DFT results

vdW-DF-cx run on GaNV2Zr in Cmcm, No. 63 (remark: doubtful: it includes the strain energy of another functional's geometry) finished: energy relative to the composition-weighted average of Zr3GaN and V3GaN in their Cmcm forms = 77.34 meV atom⁻¹